Computed values

r2SCAN+rVV10 gives amorphous Hf83Pb12Si5 oxide (remark: a learned potential made the glass) a harmonic vibrational heat capacity per unit mass at 500 K of 0.315 J g⁻¹ K⁻¹ and a harmonic vibrational heat capacity per unit mass at 600 K of 0.325 J g⁻¹ K⁻¹.